Calculated properties

When the monoclinic Hg2CdS3(101) surface in Cc is calculated with r2SCAN+rVV10, the E_surf is 0.4 J m⁻².

When the trigonal Zr6N(20-21) surface in P-31m is calculated with r²SCAN, the E_surf is 1.9 J m⁻².

We ran r²SCAN on Ca3Pd2Zn9 in Immm and found that its shear elastic modulus is 29 GPa and its elastic modulus (E) is 77 GPa.

In the lab, TaBe2 (Fd-3m) shows a density of 8.95 g/cm³ (given as specific gravity). When cubic TaBe2 in Fd-3m (treated as non-magnetic) is calculated with r²SCAN, the mass density is 9.59 g cm⁻³, the cohesive energy per atom is 5.40 eV/atom and the electronic density of states at the Fermi level N(E_F) is 0.412 per eV per atom.

We ran r2SCAN+rVV10 on scheelite-type ErVO4 and found that its formation energy per atom is -3.4 eV/atom.

When the (100) surface of Ti3InB in Pm-3m is calculated with r²SCAN, the adsorption energy of the undissociated H2 molecule with the r²SCAN meta-GGA is -0.29 eV.

We ran the study of adsorption in HSE06+D4 (starting from r2SCAN+rVV10's structures) on the orthorhombic MgZn2Se3(010) surface in Imm2 and found that its adsorption energy of oxygen from HSE06 with the D4 dispersion correction is 1.96 eV, its adsorption energy of sulfur from HSE06 with the D4 dispersion correction is 0.72 eV and its E_ads(O) − E_ads(S) (HSE06+D4) is 1.239 eV.

We ran RPBE on the tetragonal ordered Mg0.5Hg0.5SnAs2(100) surface in I-4 (remark: relaxed again to a volume 9% larger than its try's) and found that its *CO adsorption energy ΔE from RPBE is -0.26 eV.

We ran the study of adsorption in HSE06+D4 (starting from r2SCAN's structures) on the (101) surface of Pb2PtO6 in Pnnm and found that its H2O adsorption energy (HSE06+D4) is -1.35 eV, its NH3 adsorption energy (HSE06+D4) is -1.71 eV and its ΔE_ad(H2O) − ΔE_ad(NH3) from D4-corrected HSE06 is 0.36 eV.

When VGe2 in P6222 is calculated with PBEsol, the formation energy per atom is -0.3 eV/atom.

We ran r²SCAN on orthorhombic La3Pd4Si4 in Immm and found that its formation energy per atom is -1.0 eV/atom.

When rhombohedral HfNF in R-3m is calculated with HSE06, the net magnetic moment μ is 0.0 μB per atom.

When Sr4Cr3O9 in P3 is calculated with r²SCAN, the shear elastic modulus is 66 GPa and the elastic modulus (E) is 168 GPa.

When the L12 LaPd3(211) surface in Pm-3m is calculated with r²SCAN, the E_surf is 1.4 J m⁻².

We ran r2SCAN+rVV10 on tetragonal NbTe4 in P4/ncc and found that its shear elastic modulus is 25 GPa and its elastic modulus (E) is 63 GPa.

When the orthorhombic MgCoSi2(041) surface in Cmcm (treated as non-magnetic) is calculated with r²SCAN, the E_surf is 1.4 J m⁻².